compound; space group; method; remark; energy of mixing from HfPd2Sn and HfNi2Sn in the Fm-3m structure [meV/atom]
Hf4NiPd7Sn4; P-43m; HSE06; doubtful: the cell and its end members may not have kept one structure; 8.770